First-principles data

crystal & symmetry & functional & total magnetic moment per atom [μ_B/atom] \\
\hline
ZrHfSc$_3$CN$_4$ & R3m, #160 & r²SCAN & 0.00 \\